formula, symmetry, system, experimental value, method, calculated band gap [eV]
CuAlS₂, No. 194, uniaxial strain ε = -1.2% along [112̄0], "unstrained CuAlS2 (chalcopyrite, I-42d): band gap = 3.49 eV (direct)", hybrid DFT (HSE06), 2.37